Calculated properties

| Crystal | Case | Functional | Remark | ¹⁷O quadrupolar coupling constant C_Q [MHz] |
|---|---|---|---|---|
| amorphous Ga2O3 | O atom (bonded to 3 Ga; 3.97 Å from the defect) at an O vacancy holding two H (charge +2; as one H on metal and a hydroxyl; the missing O was bonded to 3 Ga; nearest metals Ga at 1.8 Å, Ga at 1.8 Å, Ga at 2.3 Å, Ga at 2.9 Å and Ga at 3.3 Å) | LAK on r2SCAN geometries | such values missed their lab check; a learned potential made the glass | 5.76 |